PET-OMAD-S (machine-learned potential) predicts that orthorhombic HfPb2GeO8 [Cmmm, No. 65] has a shear modulus (Hill average) of 40.61 GPa, a Young's modulus (Hill average) of 112.8 GPa, a Poisson's ratio (Hill average) of 0.388, a longitudinal speed of sound in a polycrystal of 5.029 km/s, a transverse speed of sound in a polycrystal of 2.149 km/s and an elastic Debye temperature of 311.7 K. r²SCAN predicts that tetragonal TaSi5Mo2Ru4 [I4/mmm, No. 139] has a density of states within about 0.4 eV of the Fermi level of 0.451 states/eV per atom.